Simulation summary

We ran DFT (PBEsol) on Ti2V2W3 (R-3m) and found that its density of states within about 0.4 eV of the Fermi energy is 1.306 states/eV per atom. We ran r2SCAN meta-GGA on Ba3CaRu2O8Cl (P1) (far pair) and found that its density of states within about 0.4 eV of the Fermi energy is 0.566 states/eV per atom. When tetragonal SnInHf₄ (#124) is calculated with r²SCAN+SOC, the density of states within about 0.4 eV of the Fermi energy is 0.704 states/eV per atom. When zirconium at the tantalum position (next to 5 Al, 7 Cu, 3 Ta and 1 W) in monoclinic Al₄Cu₄WTa₃ (#8) (16.7% Zr substitution) is calculated with DFT (PBEsol) (remark: doubtful: the average over energy may be far from the value at the Fermi level itself, and can even change the other way), the density of states within about 0.4 eV of the Fermi energy is 0.525 states/eV per atom. We ran r2SCAN meta-GGA on niobium at the hafnium position (site 2 of 2) in hexagonal SnGaHf₄N₂ (#187) (on 1 of 16 sublattice sites) and found that its density of states within about 0.4 eV of the Fermi energy is 0.357 states/eV per atom. When monoclinic TiTa₂O₆ (#12) is calculated with DFT (PBEsol), the density of states within about 0.4 eV of the Fermi energy is 0.473 states/eV per atom, the spin polarization near E_F is 4.19 % and the maximum atom-resolved spin moment is 0.370 μB. When Pb substituting for Ca in CaCu3Se3 (R-3) (1 in 4) is calculated with r2SCAN meta-GGA, the density of states within about 0.4 eV of the Fermi energy is 0.591 states/eV per atom. We ran DFT-LDA on a neutral oxygen interstitial in tetragonal AlCo₂Zr₂ (#127) (calculated in a cell of 30 atoms) and found that its density of states within about 0.4 eV of the Fermi energy is 0.840 states/eV per atom. When monoclinic AgTeSe₄ (#13) is calculated with optPBE-vdW, the density of states within about 0.4 eV of the Fermi energy is 0.439 states/eV per atom. We ran WC on rock-salt HfN and found that its density of states within about 0.4 eV of the Fermi energy is 0.300 states/eV per atom. We ran r²SCAN+SOC on niobium at the tungsten position in B2 MoW (on 1 of 16 sublattice sites) and found that its density of states within about 0.4 eV of the Fermi energy is 0.485 states/eV per atom. When Ag substituting for Pd in BaPd2Al3 (Cmcm) (1 in 8) is calculated with r2SCAN meta-GGA, the density of states within about 0.4 eV of the Fermi energy is 0.409 states/eV per atom. When a neutral vacant magnesium site in cubic AlScYMg (#216) (calculated in a cell of 32 atoms) is calculated with DFT (PBEsol), the density of states within about 0.4 eV of the Fermi energy is 0.724 states/eV per atom. When tin at the zinc position in orthorhombic ZnNiMg₄ (#69) (on 1 of 4 sublattice sites) is calculated with r²SCAN+SOC, the density of states within about 0.4 eV of the Fermi energy is 0.374 states/eV per atom. We ran r2SCAN meta-GGA on a neutral F interstitial in In2AlSb3 (Pmmn) (24-atom cell) and found that its density of states within about 0.4 eV of the Fermi energy is 0.317 states/eV per atom. When germanium at the aluminum position (4-fold site) in tetragonal Al₆AgCa (#123) (on 1 of 24 sublattice sites) is calculated with DFT-LDA, the density of states within about 0.4 eV of the Fermi energy is 0.281 states/eV per atom.